Computed values

Task: estimate the DFT (PBEsol) result for CHf$_5$N$_4$ (space group I4/mmm).
Answer: formation energy -1.73 eV atom⁻¹

Q: What does r2SCAN meta-GGA give for Ba$_3$Bi$_8$CaMg$_4$ (space group I4mm)?
A: The formation energy is -0.75 eV atom⁻¹.

Task: estimate the DFT (PBEsol) result for Al$_2$Ga$_3$In$_2$P$_7$ (space group R3m).
Answer: formation energy -0.37 eV atom⁻¹

Task: estimate the r2SCAN meta-GGA result for GaIrO$_4$ (space group I4$_1$md).
Answer: formation energy -1.35 eV atom⁻¹

Task: estimate the SCAN+rVV10 result for K2FeRuO6 (space group R3m) (remark: doubtful: it includes the strain energy of another functional's geometry).
Answer: formation energy -1.48 eV atom⁻¹

Task: estimate the DFT (PBEsol) result for Cu$_3$Ni$_6$SbSn$_2$ (space group P-3m1).
Answer: formation energy -0.15 eV atom⁻¹

Q: What does DFT (PBEsol) give for Al$_3$Pd$_4$Ti (space group R-3m)?
A: The formation energy is -0.82 eV atom⁻¹.

Task: estimate the r2SCAN meta-GGA result for Ba2Sr3SnS6 (space group C2).
Answer: formation energy -2.09 eV atom⁻¹